DFT results

When perovskite CaTiO3 with 1 Sr for Ca and 1 Zr for Ti in 8 formula units (one quasi-random cell, stress-free, space group P1, pseudocubic axes a ≤ b ≤ c) is calculated with PBEsol on r2SCAN+rVV10 geometries (remark: not checked against measurements), the mean Ti Born charge Z* parallel to a is 6.75 e, the mean Born effective charge Z*bb of Ti is 6.61 e, the site-averaged BEC of Ti along c is 6.56 e, the mean Zr Born charge Z* parallel to a is 6.39 e, the mean Born effective charge Z*bb of Zr is 6.36 e and the site-averaged BEC of Zr along c is 6.49 e.

When the 8-formula-unit BaTiO3 perovskite supercell with 2 Na substituted for Ba and 2 Ta for Ti (monoclinic Cm, one special quasirandom structure, stress-free, pseudocubic axes a ≤ b ≤ c) is calculated with PBEsol on r2SCAN+rVV10 geometries (remark: not checked against measurements), the mean Ti Born charge Z* parallel to a is 6.47 e, the mean Born effective charge Z*bb of Ti is 6.47 e, the site-averaged BEC of Ti along c is 5.82 e, the mean Ta Born charge Z* parallel to a is 8.07 e, the mean Born effective charge Z*bb of Ta is 8.07 e and the site-averaged BEC of Ta along c is 7.71 e.

When rutile TiO2 codoped with 1 In_Ti and 1 Sb_Ti per 16 f.u. (most stable configuration found, cell and ions fully relaxed, P1 symmetry, ideal rutile axes (a ≤ b)) is calculated with PBEsol on r2SCAN+rVV10 geometries (remark: not checked against measurements; the rutile cell can't hold a distortion that may lower it), the mean Ti Born charge Z* parallel to a is 6.01 e, the mean Born effective charge Z*bb of Ti is 6.00 e, the site-averaged BEC of Ti along c is 7.39 e, the mean Sb Born charge Z* parallel to a is 5.95 e, the mean Born effective charge Z*bb of Sb is 5.95 e and the site-averaged BEC of Sb along c is 5.37 e.

We ran PBEsol on r2SCAN+rVV10 geometries on the 8-formula-unit CaTiO3 perovskite supercell with 1 Cd substituted for Ca (σ = 0, SG Pm, apc ≤ bpc ≤ cpc) (remark: not checked against measurements) and found that its mean Ti Born charge Z* parallel to a is 6.95 e, its mean Born effective charge Z*bb of Ti is 6.90 e, its site-averaged BEC of Ti along c is 6.67 e, its mean O Born charge Z* parallel to a is -3.13 e, its mean Born effective charge Z*bb of O is -3.12 e and its site-averaged BEC of O along c is -3.04 e.

When the 8-formula-unit CaTiO3 perovskite supercell with 1 Pb substituted for Ca (σ = 0, SG Pm, apc ≤ bpc ≤ cpc) is calculated with PBEsol on r2SCAN+rVV10 geometries (remark: not checked against measurements), the mean Ti Born charge Z* parallel to a is 7.00 e, the mean Born effective charge Z*bb of Ti is 6.81 e, the site-averaged BEC of Ti along c is 6.83 e, the mean O Born charge Z* parallel to a is -3.19 e, the mean Born effective charge Z*bb of O is -3.15 e and the site-averaged BEC of O along c is -3.15 e.

We ran PBEsol on r2SCAN+rVV10 geometries on rutile TiO2 codoped with 2 Sc_Ti and 1 Mo_Ti per 16 f.u. (lowest-energy arrangement found, fully relaxed cell, space group Fmm2, axes of the ideal rutile cell with a ≤ b) (remark: not checked against measurements; the rutile cell can't hold a distortion that may lower it; functionals give different space groups) and found that its mean Ti Born charge Z* parallel to a is 6.08 e, its mean Born effective charge Z*bb of Ti is 6.08 e, its site-averaged BEC of Ti along c is 7.39 e, its mean Sc Born charge Z* parallel to a is 4.14 e, its mean Born effective charge Z*bb of Sc is 4.14 e and its site-averaged BEC of Sc along c is 5.51 e.